DFT results

Boltzmann equation in r2SCAN+rVV10 run on SnCd4HgCs2Se8 (C2/c, monoclinic), temperature: 300 finished: mean relative phonon linewidth at 300 K (dispersion-corrected r2SCAN) = 8.1 %
Boltzmann equation in r2SCAN+rVV10 run on CdRb2GeS4 (Pca21, orthorhombic), temperature: 300 finished: mean relative phonon linewidth at 300 K (dispersion-corrected r2SCAN) = 7.8 %, relative coherence contribution to the lattice thermal conductivity at 300 K (dispersion-corrected r2SCAN) = 64 %
Boltzmann equation in r2SCAN+rVV10 run on Cd2K2Te3 (P41212, tetragonal), temperature: 300 finished: mean relative phonon linewidth at 300 K (dispersion-corrected r2SCAN) = 10.4 %
Boltzmann equation in r2SCAN+rVV10 run on WSi4As2P4 (P-6m2, hexagonal), temperature: 300 finished: mean relative phonon linewidth at 300 K (dispersion-corrected r2SCAN) = 0.3 %, coherence fraction κC/(κP + κC) at 300 K from r2SCAN BTE calculations = 0.04 %